DFT results

Crystal, Space group, Theory, Result
ordered LaGe0.5Si0.5, "Cmc2_1, #36", DFT-r2SCAN, imaginary part of the dielectric constant due to interband transitions at 0.5 eV 30; imaginary part of the dielectric constant due to interband transitions at 0.75 eV 24; imaginary part of the dielectric constant due to interband transitions at 1 eV 21; imaginary part of the dielectric constant due to interband transitions at 1.25 eV 18; imaginary part of the dielectric constant due to interband transitions at 1.5 eV 18; imaginary part of the dielectric constant due to interband transitions at 2 eV 16
CeCa2NaO4, "I4/mmm, #139", r²SCAN+U, volume 14.4 Å^3/atom
IrNi2Ba, "R3m, #160", DFT-r2SCAN, spectral extent of optical hyperbolicity 0.00 eV; mean interband ε″ (800–2500 nm) 43
Ti2TaAl3, Cmmm, DFT-r2SCAN, volume-specific absorption cross-section σ_abs/V of a small sphere in H₂O (400–700 nm) 16 μm²/μm³; volume-specific absorption cross-section σ_abs/V of a small sphere in H₂O (700–1350 nm) 6.2 μm²/μm³
AuPbF5, "C2/c, #15", DFT-HSE06, calculated bandgap 2.72 eV
BiBa2, "I4/mmm, #139", r²SCAN+rVV10, real part of the dielectric function at 633 nm 12; ε_2 at 633 nm 9.0
AlPd2La, "P6_3/mmc, #194", DFT-r2SCAN, Pd quadrupolar coupling constant C_Q (absolute value) 137 MHz; highest nuclear quadrupole resonance frequency of palladium 41.0 MHz; Al-site V_zz 3.39 ×10²¹ V/m²; asymmetry parameter of the electric field gradient at Al 0.00; Al quadrupolar coupling constant C_Q (absolute value) 12.0 MHz; highest nuclear quadrupole resonance frequency of aluminum 3.61 MHz
ordered BaPd2Sb1.5P0.5, "P-4m2, #115", DFT-r2SCAN, λ at the reflectance dip 470 nm; R at the reflectance dip 22 %
CmPdCuSi2, "I-4m2, #119", DFT-r2SCAN, calculated bandgap 0.00 eV
Sc2ErK3Te6, "C2/m, #12", r²SCAN+rVV10 shifted to the HSE06 gap, static refractive index n(0) 2.57; high-frequency dielectric constant 6.58; index of refraction n for 589 nm light 2.95; birefringence in the long-wavelength limit 0.222; Δn(589 nm) 0.463; optical absorption edge at 1 μm⁻¹ (direct transitions only) 2.42 eV
TmCrO3, Pnma, r²SCAN+U, C11 388 GPa; C12 143 GPa; C13 173 GPa; C22 346 GPa; C23 124 GPa; C33 335 GPa
RuCaCl6, "C2/m, #12", r²SCAN+rVV10, effective mass of holes in the c direction 2.0 m₀; hole effective mass along b 28 m₀; m_h* (⊥ bc plane) 38 m₀
TaNi2Te2, Pnma, r²SCAN+rVV10, C11 173 GPa; C12 73.6 GPa; C13 19.9 GPa; C22 161 GPa; C23 23.5 GPa; C33 44.2 GPa
NiPdIO6, P42nm, DFT-r2SCAN, nearest-neighbour bond length d(I–O) 1.95 Å; nearest-neighbour bond length d(Ni–O) 2.01 Å; nearest-neighbour bond length d(Pd–O) 2.03 Å
Ga2In2Au4Ca3, "P-3m1, #164", DFT-r2SCAN, calculated band gap with SOC 0.00 eV
IrTi2Ba4O10, "Cmce, #64", DFT-r2SCAN, mean Bader basin volume V_Bader of Ba 23.0 Å³; mean Bader basin volume V_Bader of Ti 7.0 Å³; mean Bader basin volume V_Bader of Ir 11.8 Å³; mean Bader basin volume V_Bader of O 13.6 Å³